intermetallic TiW2 in No. 139 was studied in r2SCAN, where its electrons per atom (filled shells, Ti 3d) equals 2.9, its band centre from the Fermi level (filled shells, Ti 3d) equals -1.47 eV, its electrons per atom (filled shells, W 5d) equals 5.0 and its band centre from the Fermi level (filled shells, W 5d) equals -2.15 eV.
K7Au3O2 in I4/mmm was studied in r2SCAN, where its energy of formation equals -0.73 eV per atom.
the lithium uranium fluoride Li2UF5 in No. 59 was studied in r²SCAN+U, where its volume equals 12.7 Å³ per atom.
Within r²SCAN+rVV10, the potassium thallium scandium chloride KTl2ScCl6 in No. 148 is found to have an energy above hull of 26 meV/atom, a cohesive energy of 3.74 eV/atom, a density of 4.00 g/cm³ and a formation energy with spin-orbit coupling of -1.935 eV/atom.
C17H10AgF5N4O2 in No. 2 was studied in r²SCAN+rVV10, where its energy of formation equals -0.32 eV per atom.
Within r2SCAN, O10P3Rb5 in No. 15 is found to have an energy of formation of -2.43 eV per atom.
the scandium cobalt silicide ScCoSi2 in No. 62 was studied in r2SCAN, where its colour CIELAB (L*) equals 79, its colour CIELAB (a*) equals -1, its colour CIELAB (b*) equals 3 and its colour CIELAB (C*) equals 3.
Am2(C2O4)3·6H2O in No. 2 was studied in r²SCAN+rVV10, where its magnetisation equals 0.37 T.
HfZr3O8 in P-1 was studied in r2SCAN, where its field gradient Vzz (Hf) equals 12.6 ×10²¹ V/m², its field gradient's asymmetry (Hf) equals 0.12, its quadrupole coupling size (Hf) equals 1023 MHz and its highest NQR line (Hf) equals 219 MHz.
Within r²SCAN+rVV10, C8H6Br4 in P-1 is found to have a gap slope with pressure of -162 meV/GPa, a calculated gap slope with log volume of 1.77 eV, a calculated least direct gap slope with log volume of 1.20 eV and a hydrostatic bulk modulus of 11.0 GPa.
Within r2SCAN, intermetallic TaFeNi14 in No. 123 is found to have a resistivity times mean free path along worst axis of 15.3 ×10⁻¹⁶ Ω m² and a spin polarisation of current of 47 %.
intermetallic Ni2ZnAl2 in No. 127 was studied in r2SCAN, where its calculated band gap equals 0.00 eV.
the strontium gallium chromium oxide SrGa3Cr9O19 in No. 194 was studied in r²SCAN+U, where its mean electron mass equals 2.40 electron masses.
Within r²SCAN+rVV10, the potassium sodium plutonium selenide KNaPuSe3 in No. 11 is found to have an electrons per atom (filled shells, K 3p) of 6.0, a band centre from the valence band top (filled shells, K 3p) of -13.28 eV, an electrons per atom (filled shells, Pu 6d) of 2.4, an electrons per atom (filled shells, Pu 5f) of 5.1, a band centre from the valence band top (filled shells, Pu 5f) of -1.40 eV and an electrons per atom (filled shells, Se 4p) of 4.7.
Ba6NPtSb2 in No. 14 was studied in r²SCAN+rVV10, where its field gradient Vzz (Sb) equals -3.91 ×10²¹ V/m², its field gradient's asymmetry (Sb) equals 0.60, its quadrupole coupling size (Sb) equals 51.3 MHz, its highest NQR line (Sb) equals 14.5 MHz, its field gradient Vzz (N) equals -0.75 ×10²¹ V/m² and its field gradient's asymmetry (N) equals 0.55.
intermetallic Ni5Ga2Al in No. 65 was studied in r2SCAN, where its mean Bader basin volume (Ni) equals 12.6 Å³, its mean Bader basin volume (Ga) equals 11.6 Å³ and its mean Bader basin volume (Al) equals 5.4 Å³.
Within r²SCAN + SOC, the thallium indium gallium fluoride TlInGa2F8 in No. 164 is found to have a valence spin splitting of 0.00 meV, a valence spin splitting coefficient α of 0.00 eV Å, a conduction spin splitting of 0.00 meV and a conduction spin splitting coefficient α of 0.00 eV Å.
Within r2SCAN, the lanthanum tin antimonide La10Sn3Sb3 in No. 189 is found to have an energy of formation of -1.01 eV per atom.
the gadolinium indium oxide Gd5In3O in No. 140 was studied in r2SCAN, where its largest spin moment within a sphere equals 7.23 μB and its best other order less best altermagnet equals -3.4 meV per magnetic atom.
LaOs4As12 in Im-3 was studied in r2SCAN, where its permittivity at 633 nm (ε1) equals 20 and its permittivity at 633 nm (ε2) equals 13.
the yttrium zinc sulfide Y4ZnS2 in No. 63 was studied in r2SCAN, where its absorption of a small sphere in water (400 to 700 nm) equals 25 μm²/μm³ and its absorption of a small sphere in water (700 to 1350 nm) equals 8.6 μm²/μm³.
LaCu2Al2 in I4/mmm was studied in r2SCAN, where its mean Bader charge (La) equals 1.51 e, its mean Bader charge (Cu) equals -1.70 e and its mean Bader charge (Al) equals 0.94 e.
Within r²SCAN+rVV10, BaCeUS6 in P-31c is found to have a calculated band gap of 1.20 eV.
the calcium gold sulfide CaAu2S2 in No. 141 was studied in r²SCAN shifted to the HSE06 gap, where its refractive index at long wavelengths equals 2.68, its electronic permittivity equals 7.21, its refractive index at 589 nm equals 3.06, its birefringence at long wavelengths equals 0.025, its birefringence at 589 nm equals 0.181 and its onset of direct absorption at 1 per μm equals 2.12 eV.
Within r²SCAN+U, LiMn(CO3)2 in P-1 is found to have a mean electron mass of 9.00 electron masses.
The 119Sn Mössbauer spectrum of ordered Y3SnTe0.5Se1.5 in No. 12 was studied in r²SCAN+rVV10, where its isomer shift against CaSnO3 or SnO2 (Sn) equals 1.87 mm/s, its quadrupole splitting (Sn) equals -0.02 mm/s, its field gradient Vzz (Sn) equals 0.25 ×10²¹ V/m² and its field gradient's asymmetry (Sn) equals 0.20.
the sodium gallium rhodium oxide Na3Ga2RhO6 in No. 12 was studied in r²SCAN shifted to the HSE06 gap, where its onset of direct absorption at 1 per μm equals 4.47 eV, its calculated onset above band gap equals 0.21 eV, its onset of direct absorption at 10 per μm equals 4.59 eV, its direct absorption at 589 nm equals 0.00 per μm and its efficiency of an ideal solar cell 0.5 μm thick by direct absorption equals 0.0 %.
Within r²SCAN+rVV10, intermetallic CaCu in No. 166 is found to have an energy of formation of -0.07 eV per atom.
Within r²SCAN+rVV10 shifted to the HSE06 gap, C7H12O6 in P21 is found to have a refractive index at long wavelengths of 1.57, an electronic permittivity of 2.46, a refractive index at 589 nm of 1.58, a birefringence at long wavelengths of 0.064, a birefringence at 589 nm of 0.067 and a Abbe number of 71.
Within r2SCAN, WMnRhIr in Pmmm is found to have a states at the Fermi level of 0.85 per eV per atom.
Within r²SCAN+rVV10, intermetallic Ba3Pt2Bi3 in No. 63 is found to have a states at Fermi level with spin-orbit coupling of 0.39 per eV per atom.
Within r2SCAN, K4Pa3UN8 in R-3m is found to have a net moment of 0.00 μB per atom.